Computed values

Q: What does HSE06 give for Ga2Si2O7 in P21/c?
A: The net magnetic moment μ is 0.00 μB per atom.

Q: What does r2SCAN+rVV10 give for Li2SnSe3 in Cmc21?
A: The net magnetic moment μ is 0.00 μB per atom.

Task: estimate the r2SCAN+rVV10 result for Li2HgBi in F-43m.
Answer: net magnetic moment μ 0.00 μB per atom

Q: What does r2SCAN+rVV10 give for La3SiSb in Pnma (remark: the magnetic order is undecided)?
A: The net magnetic moment μ is 0.20 μB per atom.

Q: What does r²SCAN give for La4Au2O9 in Pbcn?
A: The net magnetic moment μ is 0.00 μB per atom.

Q: What does optB86b-vdW give for Sr2PtCu in R3m?
A: The net magnetic moment μ is 0.00 μB per atom.

Task: estimate the HSE06 result for CaAl2O4 in P6322.
Answer: net magnetic moment μ 0.00 μB per atom

Q: What does r2SCAN+rVV10 give for Y3InTe2 in Immm?
A: The net magnetic moment μ is 0.00 μB per atom.

Task: estimate the rev-vdW-DF2 result for Sb2OS2 in P4/nmm.
Answer: net magnetic moment μ 0.00 μB per atom

Task: estimate the r²SCAN result for Ca3RhC4 in C2/m.
Answer: net magnetic moment μ 0.00 μB per atom

Task: estimate the r2SCANh result for AgCuInGaTe4 in I-4.
Answer: net magnetic moment μ 0.00 μB per atom

Q: What does r2SCAN+U give for Ba2Sr6MnTi7O24 in Cmm2?
A: The net magnetic moment μ is 0.00 μB per atom.

Task: estimate the r2SCAN+rVV10 result for ZrTiTe4 in P2/m.
Answer: net magnetic moment μ 0.00 μB per atom

Q: What does r²SCAN give for Cs4HfO4 in P21/c?
A: The net magnetic moment μ is 0.00 μB per atom.

Q: What does r²SCAN give for Tm3MgRh4 in R-3m (remark: 4f moments left out)?
A: The net magnetic moment μ is 0.00 μB per atom.

Q: What does r²SCAN give for HfSiS in P4/nmm?
A: The net magnetic moment μ is 0.00 μB per atom.

Q: What does r2SCAN+rVV10 give for Ba2BiNbO6 in R-3?
A: The net magnetic moment μ is 0.00 μB per atom.

Q: What does r²SCAN give for LiCaAlN2 in P21/c?
A: The net magnetic moment μ is 0.00 μB per atom.

Task: estimate the r²SCAN result for Er6C3Te2 in C2/m (remark: 4f moments left out; the magnetic order is undecided).
Answer: net magnetic moment μ 0.11 μB per atom

Q: What does r²SCAN give for La2WN3 in C2/c?
A: The net magnetic moment μ is 0.00 μB per atom.

Q: What does r²SCAN give for SrBi2Ta2O9 in I4/mmm?
A: The net magnetic moment μ is 0.00 μB per atom.

Q: What does r2SCAN+rVV10 give for Cd3SeS2 in Cmc21?
A: The net magnetic moment μ is 0.00 μB per atom.

Task: estimate the r²SCAN result for ScAlN2 in Pmc21.
Answer: net magnetic moment μ 0.00 μB per atom

Q: What does r2SCAN+rVV10 give for Cs2Cd2S3 in C2/m?
A: The net magnetic moment μ is 0.00 μB per atom.